First-principles data

At the r2SCAN level, TiO (space group P-62m) shows an RMS Fermi velocity vF,rms of 4.04 10⁵ m/s. At the r²SCAN+rVV10 level, Cs3(NO3)I2 (space group P21/m) shows a net magnetic moment μ of 0.0 μ_B/atom. At the r2SCAN level, SrHgSn (space group P63mc) shows a shear elastic modulus of 23 GPa and a modulus of elasticity in tension of 57 GPa. At the HSE06 level, BaSrIn4P4 (space group P-3m1) shows a calculated direct band gap of 0.81 eV.